Calculated properties

orthorhombic InPd₄Sb₃ [Imm2], (100)-oriented surface, 8.1 Å thick; DFT-LDA (remark: doubtful: it includes the strain energy of another functional's geometry); surface energy per unit area 1.17 J/m²
GaTaO4 [Pnc2], (010) surface, 11.6 Å film; SevenNet-0 (machine-learned potential); surface energy per unit area 1.45 J/m²
tetragonal CdZn₂SeTe₂ [I4̄m2], (100)-oriented surface, 6.4 Å thick; DFT (PBEsol); surface energy per unit area 0.33 J/m²
MoSi2-type OsAl₂, (001)-oriented surface, 12.4 Å thick; DFT (PBEsol); surface energy per unit area 2.15 J/m²
ZrTa5Ru6 [P2/m], (001) surface, 6.8 Å film; HSE06 hybrid DFT (remark: doubtful: it includes the strain energy of another functional's geometry); surface energy per unit area 2.41 J/m²
monoclinic CaAg₂ZnF₈ [C2/m], (010)-oriented surface, 6.9 Å thick; DFT (PBEsol); surface energy per unit area 0.38 J/m²
BaCuAs [P213], (001) surface, 13.2 Å film; DFT (PBEsol); surface energy per unit area 0.69 J/m²
orthorhombic InCrO₃ [Pnma], (001)-oriented surface, 7.7 Å thick; MACE-MPA-0 (machine-learned potential) (remark: not the ground state); surface energy per unit area 1.47 J/m²
trigonal Pb₃Se₂Te [P3̄m1], (112̄0)-oriented surface, 8.8 Å thick; r2SCAN meta-GGA; surface energy per unit area 0.29 J/m²
tetragonal BaIrRhB₂ [I4̄m2], (100)-oriented surface, 5.8 Å thick; DFT-LDA (remark: doubtful: it includes the strain energy of another functional's geometry); surface energy per unit area 1.98 J/m²
tetragonal Y₄AsTe₃ [I4/mmm], (100)-oriented surface, 12.0 Å thick; r²SCAN+SOC (remark: doubtful: it includes the strain energy of another functional's geometry); surface energy per unit area 0.44 J/m²
orthorhombic Mn₅FeCo₆ [Cmmm], (010)-oriented surface, 6.0 Å thick; PET-OMat-S (machine-learned potential); surface energy per unit area 2.46 J/m²
monoclinic SrMg₃Cu [P2₁/m], (001)-oriented surface, 13.7 Å thick; r²SCAN+rVV10; surface energy per unit area 0.82 J/m²
Li3SmBi2 [P-3m1], (10-10) surface, 4.1 Å film; LDA+U (remark: doubtful: it includes the strain energy of another functional's geometry); surface energy per unit area 0.83 J/m²
tetragonal IrNiO₄ [I4₁md], (110)-oriented surface, 4.4 Å thick; DFT (PBEsol); surface energy per unit area 1.52 J/m²
tetragonal EuZn₂Sn₂ [P4/nmm], (100)-oriented surface, 9.1 Å thick; r2SCAN meta-GGA; surface energy per unit area 0.65 J/m²